First-principles data

r²SCAN run on In(SeO3)(OH) in P-1, No. 2, self-trapped electron finished: self-trapping energy = 1.24 eV, depth of the level below the bottom of the conduction band = 3.33 eV, distortion energy E_dist = 2.09 eV, hopping barrier = 0.95 eV
r²SCAN run on tin(II) oxysulfate in P-421c, No. 114, self-trapped electron finished: self-trapping energy = 0.81 eV, depth of the level below the bottom of the conduction band = 2.50 eV, distortion energy E_dist = 1.69 eV
r²SCAN run on Ba3Al4O9 in P-1, No. 2, self-trapped hole finished: self-trapping energy = 0.79 eV, energy level above the valence band maximum = 1.98 eV, distortion energy E_dist = 1.19 eV, hopping barrier = 0.36 eV
r2SCAN+rVV10 run on MgCdTeSe in R3m, self-trapped electron (remark: no self-trapped carrier was found) finished: self-trapping energy = 0.00 eV